Computed values

Crystal; System; Theory; Remark; Surface energy γ (mean of both faces) [J m⁻²]; Relative energy ΔE referenced to monoclinic P21/c bulk [meV per cation]; Magnitude of the vacuum-level step across the film [eV]
unsupported 6-cation-layer HfO2 (001) slab cleaved from the monoclinic P21/c phase; in-plane lattice relaxed, with areas as cut, bare; HSE06 on r2SCAN+rVV10 geometries; not checked against measurements; 1.40; 383.2; 0.00